crystal	symmetry	method	result	observed
Zn3BeS4	R3m, No. 160	hybrid DFT (HSE06)	calculated E_g (direct) 3.83 eV	-
NaMoAs	P2_1/m, No. 11	r²SCAN+rVV10	net magnetic moment μ 0.0 Bohr magnetons per atom	-
YTiSi	P4/nmm, No. 129	DFT (PBEsol)	net magnetic moment μ 0.0 Bohr magnetons per atom	-
SiOS3	P3_1, No. 144	hybrid DFT (HSE06)	calculated E_g (direct) 3.79 eV	-
CsGa3Th3Te3	P-31m, No. 162	r²SCAN+rVV10	volume per atom 33 Å3/atom	-
Ac2PoO2	I4/mmm	DFT (r2SCAN)	modulus of rigidity 33 GPa; E-modulus 85 GPa	-
Sb4Te7	R-3m, No. 166	r²SCAN+D4	calculated bandgap energy 0.0 eV	-
GeNb4S4	I4/mcm	DFT (r2SCAN)	net magnetic moment μ 0.0 Bohr magnetons per atom	-
bcc Fe	-	DFT (r2SCAN)	modulus of rigidity 67 GPa; E-modulus 177 GPa	shear modulus = 82 GPa (polycrystal, electrolytic), Young's modulus = 197 GPa (refined iron)
Lu2MgHfN4	I4/mmm, No. 139	DFT (r2SCAN)	donor level depth E_C − E_D (hydrogenic model) 0.9 meV; donor Bohr radius 112.0 Å; static dielectric constant for point-charge screening 71.8	-
cristobalite-type BPO4	-	r²SCAN+rVV10	STH binding energy 0.98 eV; self-trapped hole level depth 2.50 eV	-
MgSc2Si2O8	P2_1/c, No. 14	hybrid DFT (HSE06)	calculated E_g (direct) 6.63 eV	-
TbY2Au2As4(001) surface	C2/m, No. 12	DFT (r2SCAN)	E_surf 0.2 J/m²	-
Zn16IrP7N24	Pm, No. 6	r²SCANh	volume per atom 11 Å3/atom	-
WMo2GeSi5	Cmmm	DFT (r2SCAN)	net magnetic moment μ 0.0 Bohr magnetons per atom	-
ThPtPb	F-43m, No. 216	r²SCAN+rVV10	formation energy -1.0 eV per atom	-